DFT results

compound; space group; functional; computed difference between the direct and fundamental band gaps (G0W0+SOC) [eV]
ZnSc2Se4; Fd-3m; G0W0 from r²SCAN (with r²SCAN's spin-orbit coupling added); 0.00
Mg4CdSe5; P3m1; G0W0 from r²SCAN (with r²SCAN's spin-orbit coupling added); 0.00
Ba2GeAs2; P2_1/c; G0W0 from r²SCAN (with r²SCAN's spin-orbit coupling added); 0.24
ScInTe3; R3m; G0W0 from r²SCAN (with r²SCAN's spin-orbit coupling added); 0.12